Computed values

We ran rev-vdW-DF2//r2SCAN+rVV10 on the reaction [C6H6N]* + GaCl3 → Cl* + [C6H6N]GaCl2 at a full inhibitor layer of aniline (bound by aniline → C6H6N* + ½ H2; 4.5 per nm²) on bare TiN(100) (1.78 nm² cell) (remark: not checked against measurements; an unconfirmed saddle; its electronic state is in doubt) and found that its barrier height measured from the adsorbed state is 1.60 eV.
When the reaction O-H* + HfCl4 → O-HfCl3* + HCl at a full inhibitor layer of butanethiol (bound by BuSH + OH* → C4H9S* + H2O; 3.8 per nm²) on hydroxylated monoclinic HfO<sub>2</sub>(-111) surface with 2.3 terminal and 2.3 bridging OH groups per nm² (1.31 nm² cell) is calculated with r2SCAN+rVV10 (remark: not checked against measurements; from a constrained structure, not a true saddle; the true top may be higher), the E<sub>TS</sub> relative to the separated reactants is 0.54 eV, the barrier height measured from the adsorbed state is 1.61 eV and the increase in TS energy caused by the inhibitor, relative to the uninhibited surface, each at its best site is 3.02 eV.
When tricarbonyl(1,3-cyclohexadiene)ruthenium adsorbed on a full inhibitor layer of acetic acid (bound by AcOH → C2H3O2* + ½ H2; 6.7 per nm²) on clean (111) facet of Cu (1.48 nm² cell) is calculated with rev-vdW-DF2//r2SCAN+rVV10 (remark: not checked against measurements), the molecular adsorption energy, E(surface + molecule) − E(surface) − E(molecule) is -0.33 eV.
We ran transition-state theory on r2SCAN+rVV10 on trichloro(cyclopentadienyl)hafnium adsorbed on a full inhibitor layer of butanethiol (bound by BuSH → C4H9S* + ½ H2; 6.1 per nm²), less one molecule per cell, on bare W(110) (1.48 nm² cell, gas at 10 Pa) (remark: not checked against measurements; the reference layer relaxed to a lower form; with estimated vibrations) and found that its log10 of the equilibrium fractional coverage by the intact molecule at 250 °C, ignoring reactions is -9.5.
We ran transition-state theory on HSE06-D3(BJ)//r2SCAN+rVV10 on the reaction Si(NCO)4 → SiC4N4O4(CH3)* (in which the surface's Si-C bond parts, with what it took from the surface in brackets) on methylated amorphous SiO2 (a model of SiOCH), with 2.8 Si-CH3 and 1.4 OH per nm² (1.45 nm² cell, gas at 10 Pa) (remark: r2SCAN+rVV10 missed its lab check on sticking probabilities; one patch of a glass that a learned potential made; the slab may have a lower form; with estimated vibrations) and found that its log₁₀ of the net reaction rate per surface site (s⁻¹) at 150 °C, side reactions ignored is -25.4, its log₁₀ of the net reaction rate per surface site (s⁻¹) at 250 °C, side reactions ignored is -21.1, its log₁₀ of the net reaction rate per surface site (s⁻¹) at 350 °C, side reactions ignored is -18.2 and its log₁₀ of the net reaction rate per surface site (s⁻¹) at 450 °C, side reactions ignored is -16.0.
When the reaction HfCp2Me2 → Hf(C5H5)Me2* + C5H5* (HfCp2Me2 = bis(cyclopentadienyl)dimethylhafnium) at a full inhibitor layer of bis(dimethylamino)dimethylsilane (bound by SiMe2(NMe2)2 → SiC6H17N2* + ½ H2; 1.9 per nm²), less one molecule per cell, on bare Ru(0001) (1.57 nm² cell, gas at 10 Pa) is calculated with transition-state theory on optB88-vdW//r2SCAN+rVV10 (remark: not checked against measurements; a product has no bond to the surface, and might desorb; an unconfirmed saddle; the product can fall back, so it assumes a further step that takes 1 s; with estimated vibrations), the log₁₀ of the net reaction rate per surface site (s⁻¹) at 150 °C, side reactions ignored is -11.6, the log₁₀ of the net reaction rate per surface site (s⁻¹) at 250 °C, side reactions ignored is -11.6 and the log₁₀ of the net reaction rate per surface site (s⁻¹) at 350 °C, side reactions ignored is -12.0.
When the reaction Mo(CO)6 → Mo(CO)5* + CO* at a full inhibitor layer of (dimethylamino)trimethylsilane (bound by SiMe3(NMe2) → SiC5H14N* + ½ H2; 2.0 per nm²) on clean (110) facet of Mo (1.54 nm² cell, gas at 10 Pa) is calculated with transition-state theory on r2SCAN+rVV10 (remark: not checked against measurements; from a constrained structure, not a true saddle; its electronic state is in doubt; the inhibitors move aside, over an unknown barrier; the rate leaves out the wait in a deeper state, so may be far too fast; the top may be a constrained point on the way into the layer; with estimated vibrations), the Arrhenius parameter E<sub>a</sub> for the rate constant from the adsorbed state at 250 °C is 0.44 eV, the log10 of the prefactor of the reaction from the adsorbed state in s⁻¹ at 250 °C is 9.4 and the log k (base 10, k in s⁻¹) for the surface reaction from the adsorbed state at 250 °C is 5.1.